Simulation summary

With DFT (PBE), we obtain for YLaLi6P4 (P2/m, No. 10) an average distance from the P site to its 10 nearest neighbors of 2.774 angstrom.